{"formula": "a-Ga-Zn-O (Ga:Zn = 1:1) containing an H_i defect", "case": "162-atom sample no. 7, Fermi level at the conduction band minimum, against ½H2", "xc": "HSE06 (relaxed in HSE06)", "remark": "a learned potential made the glass; not checked against measurements", "formation energy at the most stable site (charge +1) [eV]": -0.36, "formation energy at the most stable site (charge -1, counting only the hydride at -1) [eV]": 0.05, "formation energy at the most stable site (charge -1, as a hydroxyl beside two trapped electrons) [eV]": 0.41}
{"formula": "gas-phase dissociative electron attachment e⁻ + Hf(NEt2) → Hf + NEt2⁻", "xc": "B2GP-PLYP-D3(BJ)//ωB97X-D3(BJ)", "remark": "not checked against measurements; an atom's spin-orbit lowering may be too small", "thermochemical threshold energy at 0 K [eV]": 3.34}
{"formula": "substitutional F on the O site in amorphous Ga-Zn-O (Ga:Zn = 1:5)", "case": "charge +1, as a fluoride ion, with F bonded to Zn at 1.95 Å, Zn at 1.97 Å", "xc": "r2SCAN meta-GGA", "remark": "a learned potential made the glass", "highest harmonic wavenumber of the defect's atoms, with the host held [cm-1]": 384, "Bader charge of that F [e]": -0.79}
{"formula": "the reaction CH3NC(CH3)NCH2* + O* → CH3NC(CH3)NCH* + OH* on Ru(0001)", "xc": "rev-vdW-DF2", "remark": "not checked against measurements", "reaction energy (each species adsorbed separately) [eV]": 0.56}
{"formula": "reaction MoO2(acac)2* → MoO2(CH3C(O)CHC(CH2)O)(acac)* + H* on Mo(321)", "case": "acac: acetylacetonate", "xc": "rev-vdW-DF2", "remark": "this method puts whole depositions too far uphill", "reaction energy (each species adsorbed separately) [eV]": -1.92}
{"formula": "amorphous HfO2 with 6.7 OH per nm²", "case": "reaction O-H* + HfCp(NMe2)3 → O-Hf(C5H5)(NMe2)2* + HNMe2 (HfCp(NMe2)3 = (cyclopentadienyl)tris(dimethylamido)hafnium) at a full inhibitor layer of pyrrole (bound by pyrrole + OH* → C4H4N* + H2O; 3.3 per nm²), less one molecule per cell,, 1.19 nm² cell", "xc": "rev-vdW-DF2//r2SCAN+rVV10", "remark": "not checked against measurements; an unconfirmed saddle; one patch of a glass that a learned potential made", "transition-state energy (relative to the separated reactants) [eV]": 0.45, "activation barrier (from the adsorbed state) [eV]": 1.68, "shift of the transition-state energy by the inhibitor (inhibited less uninhibited surface, each at its best site) [eV]": 1.85}
{"formula": "hexagonal boron nitride", "case": "H(N) center", "xc": "DD-RSH-CAM", "distance from the H atom to its nearest neighbour, B (charge +2) [Å]": 1.45, "displacement of the H atom from the lattice site (charge +2) [Å]": 0.27, "distance from the H atom to its nearest neighbour, B (charge 0) [Å]": 1.17, "displacement of the H atom from the lattice site (charge 0) [Å]": 1.43, "distance from the H atom to its nearest neighbour, B (charge -1) [Å]": 1.16, "displacement of the H atom from the lattice site (charge -1) [Å]": 1.46}
{"formula": "reduced-density amorphous InGaZnO4 (ρ = 5.53 g cm⁻³)", "case": "O atom (bonded to 2 In and 1 Zn; 2.87 Å from the defect) at interstitial H (charge -1; as H on metal; nearest metals In at 1.8 Å, In at 2.1 Å, Zn at 2.9 Å, In at 3.4 Å and In at 3.5 Å)", "xc": "LAK on r2SCAN geometries", "remark": "such values missed their lab check; a learned potential made the glass; usually not the lowest form at this charge", "quadrupole coupling C_Q of ¹⁷O [MHz]": 5.09}
{"formula": "OsAl", "sg": "Pm-3m", "case": "F bound to the Al vacancy, F next to 2 Al, one Os atom moved from its own site to a site of Al, including the vacancy's formation, F taken from HF with release of H2, removed Al referred to the pure element", "xc": "RPBE on rescaled r2SCAN geometries", "remark": "not checked against measurements", "solution energy (without zero-point energy) [eV]": 3.96, "solution energy (with zero-point energy from r2SCAN) [eV]": 3.89}
{"formula": "reaction H2* → 2 H* on Al-terminated θ-CuAl2(001) precovered with 15.7 Al per nm²", "case": "1.46 nm² cell", "xc": "r2SCAN+rVV10//rev-vdW-DF2", "remark": "the same calculation in rev-vdW-DF2 missed its lab check on clean surfaces' barriers; the surface itself rearranges", "reverse activation barrier from the separately adsorbed products [eV]": 0.83, "energy of the transition state relative to the gas-phase reactant [eV]": 0.58, "energy of the transition state less that on the clean surface, both relative to the gas [eV]": 0.07}
{"formula": "fivefold site on the (100) surface of ScF3", "case": "reaction Sc(OCH3)3* → Sc vacancy + Sc(OCH3)3(g) at a top Sc atom (originally bonded to 5 F), 1.62 nm² cell", "xc": "rev-vdW-DF2//r2SCAN+rVV10", "remark": "not checked against measurements; a state may be metastable; the vacancy's form may be peculiar to r2SCAN+rVV10", "desorption energy of the etch product [eV]": 4.87}
{"formula": "the reaction Al(CH3CH(CH2)CH3)3* + Ti(N(CH3)2)2Cl2* → Al(CH3CH(CH2)CH3)3Cl* + Ti(N(CH3)2)2Cl* on Al-terminated γ-TiAl(110)", "xc": "harmonic transition-state theory on optB88-vdW//rev-vdW-DF2", "remark": "the same calculation in rev-vdW-DF2 missed its lab check on barriers", "log10 of the forward rate constant in s⁻¹ (200 °C, per site at unit coverages)": 11.1, "log10 of the forward rate constant in s⁻¹ (300 °C, per site at unit coverages)": 11.7, "log10 of the forward rate constant in s⁻¹ (400 °C, per site at unit coverages)": 12.1, "log10 of the backward rate constant in s⁻¹ (300 °C, per site at unit coverages)": 8.1}